Calculated properties

Q: What does BEEF-vdW, on RPBE's structures give for the (101) facet of Sr$_{4}$IrZn$_{3}$ (space group Pm) (slab: large)?
A: The adsorption energy of H2O by BEEF-vdW is -0.74 eV, the adsorption energy of NH3 by BEEF-vdW is -0.65 eV and the adsorption energy of H2O less that of NH3 by BEEF-vdW is -0.091 eV.

Task: estimate the BEEF-vdW, on RPBE's structures result for a (103)-oriented TmCu2Ge2 surface (space group I4/mmm) (slab: large).
Answer: adsorption energy of H2O by BEEF-vdW -0.67 eV, adsorption energy of NH3 by BEEF-vdW -0.93 eV and adsorption energy of H2O less that of NH3 by BEEF-vdW 0.256 eV